Calculated properties

[revPBE] MnCrAs2, (010) surface slab, about 12 Å thick (on the ordered crystal's own axes), with Mo for the outermost Cr: workfunction = 2.93 eV
[r2SCAN+D3(BJ)-ATM] TiHfGeSi3 (space group No. 5): volume = 15.3 Å³/atom
[DFT (PBEsol)] cerium(III) oxide, (0001) surface slab, about 12 Å thick, with Se for the outermost O: spin polarisation of the electronic states near the Fermi level = 62.23 %, maximum atom-resolved spin moment = 0.789 Bohr magnetons
[DFT (PBE)] (10-10) PdCo surface (space group No. 166), 4.6 Å film: workfunction = 4.52 eV
[DFT (PBEsol)] PtNi5 (space group C2/m), (100) surface, 6.1 Å film: net spin moment = 0.66 μB/atom
[PW91] (010) CuAg2Co surface (space group No. 12), 5.4 Å film (remark: doubtful: it includes the strain energy of another functional's geometry): surface energy γ = 1.24 J/m^2
[DFT (PBEsol)] (11-20) CSi3 surface (space group No. 156), 6.8 Å film: workfunction = 4.69 eV
[MACE-MPA-0 (machine-learned potential)] (001) cubic dititanium carbide surface, 8.5 Å film: surface energy γ = 2.15 J/m^2
[SevenNet-l3i5 (machine-learned potential)] AlGaSc2N4 (space group No. 8): transverse acoustic velocity v_T in polycrystalline form = 4.698 km s⁻¹, Debye characteristic temperature from elastic data = 711.7 K
[MS2] Zr2AlN (space group P63/mmc), Hf substituting for Zr, 25% Hf: density of states N(E) averaged over approximately E_F ± 0.4 eV = 0.350 states/eV per atom
[PBEsol+D3(BJ)] GaAlIn6N8 (space group No. 6) (remark: doubtful: it includes the strain energy of another functional's geometry): enthalpy of mixing ΔH_mix from the Pm end members In3GaN4 and In3AlN4 = 0.432 meV atom⁻¹
[HSEsol] ferroelectric orthorhombic hafnium oxide, Cu substitutional on Hf, 1 in 8: calculated largest energy gap near the Fermi level = 3.979 eV, calculated occupied-unoccupied gap = 1.232 eV, total spin moment per cell = 1 Bohr magnetons, maximum atom-resolved spin moment = 0.424 Bohr magnetons [experiment: undoped HfO2 (monoclinic, P21/c): band gap 5.8 eV]
[PBE+D3(BJ)] Bi3SbTe6 (space group No. 6): calculated VBM–CBM gap = 0.17 eV
[DFT (PBE)] rock-salt GaAs (space group Fm-3m): lattice parameter a = 5.398 Å, theoretical density = 6.108 g/cc, mean nearest-neighbour (NN) spacing = 2.699 Å, mean interatomic distance between gallium and its 6 nearest neighbouring atoms = 2.699 Å [experiment: GaAs (sphalerite, F-43m): density 5318 kg/m³]
[r2SCAN0] zinc-blende aluminum arsenide, neutral interstitial Al, 54-atom cell (remark: doubtful): total spin moment per cell = 1 Bohr magnetons
[r2SCAN meta-GGA] Al2InSb3 (space group No. 1), Mg substitutional on Al (site 2 of 4), 1 in 8: substitution energy = 0.25 eV